DFT results

At the HSE level, the (10-10) CaZn2F6 surface in P-31m (top layer 2 F, then Zn, from the bulk band edges) shows an electron affinity of 2.07 eV.

According to HSE, the (112) Hf3GeO8 surface in I-42m (top layer O, then O and 2 O, from the bulk band edges) has an electron affinity of 1.88 eV.

At the HSE level, the (100) MgP2 surface in P4_32_12 (top layer P, then P and Mg, from the bulk band edges) shows an electron affinity of 3.25 eV.

At the HSE level, the (211) surface of zinc-blende MgSe in F-43m (ending in half a plane of MgSe over MgSe, from the bulk band edges) shows an electron affinity of 3.81 eV.

According to HSE, the (112) SrMnF4 surface in I4_1/a (top layer F, then 2 F, from the bulk band edges) has an electron affinity of 1.27 eV.

According to r²SCAN+rVV10, the (100) pyrite-type MgTe2 surface (top layer Te, then Mg, from the bulk band edges) has an electron affinity of 3.98 eV.

According to r²SCAN+rVV10, the (10-1) C12H14N2NiO4 surface in C2/c (top layer half a layer of H, then 0.5 H (out of C2H), half a layer of H, half a layer of N, half a layer of C, half a layer of CH, half a layer of H, half a layer of H, H, H, half a layer of CH, half a layer of C, half a layer of N, half a layer of H, C2H0.5 (out of C2H), O, half a layer of H and O, from the bulk band edges) has an electron affinity of 2.94 eV.

At the r²SCAN level, the (111) LaGaOS2 surface in Pbcm (top layer GaS2, then O, from the bulk band edges) shows an electron affinity of 3.60 eV.